Calculated properties

compound, space group, case, method, remark, ΔE_sub [eV]
ordered Ge0.375Si0.625, R3m, "Bi substituting for Ge (site 2 of 3), 1 of 12 replaced", WC, doubtful: it includes the strain energy of another functional's geometry, 1.50
AsRb3, P6_3/mmc, "S substituting for As, 1 of 6 replaced", DFT-r2SCAN, -, -1.31
Se4SnTa, P-3m1, "I substituting for Se (next to 3 Sn), 1 of 16 replaced", DFT (LDA), doubtful: it includes the strain energy of another functional's geometry, 0.05
Ge3Si2C, P3m1, "As substituting for Ge (next to 3 Ge and 1 Si), 1 in 12", DFT-PBE, doubtful: it includes the strain energy of another functional's geometry, 0.08
ordered Ga0.6Al0.4N, Cm, "Cd substituting for Al (site 1 of 2), 1 of 6 replaced", PET-OMat-S (machine-learned potential), -, 5.19
BN, F-43m, "Zn substituting for B, 1 in 27", MACE-MPA-0 (machine-learned potential), -, 5.40
NiAs-type BiPt, -, "Sb substituting for Bi, 1 of 16 replaced", DFT-PBEsol, -, -0.32
C5NTi6, C2/m, "S substituting for C (site 1 of 3), 1 of 15 replaced", SevenNet-0 (machine-learned potential), -, -1.06
ordered Hf0.25Ti0.75Si2, C222, "Ge substituting for Si (next to 5 Si and 5 Ti), 1 of 24 replaced", DFT-r2SCAN, -, 0.25
MoNbSe8W2, P3m1, "In substituting for W (site 2 of 2), 1 of 8 replaced", PBE+D3(BJ), -, 4.21
rhombohedral Br3CsGe, -, "Al substituting for Ge, 1 of 7 replaced", PET-OMAD-S (machine-learned potential), -, -1.05
S2Ti, I4_1/amd, "Ga substituting for Ti, 1 of 8 replaced", DFT-PBE, doubtful: it includes the strain energy of another functional's geometry, 3.55
Zr3TiN4, Pm-3m, "W substituting for Ti, 1 in 4", DFT-PBE, doubtful, 3.53
MgP2S6Sn, -, "Si substituting for P in a sheet, 1 of 6 replaced", DFT-PBEsol, -, -0.65
Sb2SeTe2, C2/m, "I substituting for Te (6-fold site), 1 of 12 replaced", PBE+D3(BJ), -, -0.06
rutile GeO2, P42/mnm, "Cl substituting for O, 1 in 16", DFT-PBE, doubtful: it includes the strain energy of another functional's geometry, 4.67
ordered InTe0.5Se0.25S0.25, P3m1, "Br substituting for S, 1 of 4 replaced", PBE+D3(BJ), -, 0.36
Ba3N, P6_3/mcm, "Sr substituting for Ba, 1 of 18 replaced", PET-OMAD-S (machine-learned potential), -, -0.15
cubic spinel CdCr2O4, -, "Ga substituting for Cd, 1 of 4 replaced", SCAN, doubtful: it includes the strain energy of another functional's geometry, 0.36
ordered In0.8Ga0.2As0.4Sb0.6, Cm, "Al substituting for In (site 3 of 4), 1 of 12 replaced", AM05, doubtful: it includes the strain energy of another functional's geometry, -0.08
AgAlCuNi, F-43m, "Pb substituting for Al, 1 of 8 replaced", PET-OMAD-S (machine-learned potential), -, 2.05
NaAu2, Fd-3m, "Hf substituting for Na, 1 in 8", DFT-PBEsol, doubtful: it includes the strain energy of another functional's geometry, 1.39
ordered Ga0.75Al0.25N, P-43m, "Si substituting for Al, 1 of 4 replaced", DFT-r2SCAN, -, 2.49
CdHgI4, P-4m2, "S substituting for I (next to 2 Cd), 1 in 16", PET-OMat-S+D3(BJ) (machine-learned potential), -, 1.79
ordered Sn0.25Si0.25Ge0.5, R3m, "In substituting for Sn, 1 of 7 replaced", rev-vdW-DF2, -, 0.31
COWZr, R3m, "Hf substituting for Zr, 1 of 7 replaced", DFT-r2SCAN, doubtful: it includes the strain energy of another functional's geometry, -0.11
LiNbO2, P6_3/mmc, "P substituting for O, 1 of 16 replaced", DFT (LDA), -, 6.63
InGaAl2N4, I-4, "Zn substituting for Al (site 2 of 2), 1 in 8", PBE+D3(BJ), doubtful: it includes the strain energy of another functional's geometry, 4.40
TiP-type AsZr, -, "Sn substituting for As (site 2 of 2), 1 of 16 replaced", PET-OMAD-S (machine-learned potential), -, 1.46
CoNiSi4, R-3m, "Sn substituting for Si (10-fold site), 1 of 16 replaced", PET-OMAD-S (machine-learned potential), -, 1.66
ordered Ge0.75Si0.25, P3m1, "Al substituting for Ge (site 6 of 9), 1 of 27 replaced", DFT-r2SCAN, -, 0.45
Ge3Si3C2, P3m1, "Ga substituting for Si (site 2 of 3), 1 in 12", DFT (LDA), doubtful: it includes the strain energy of another functional's geometry, -0.78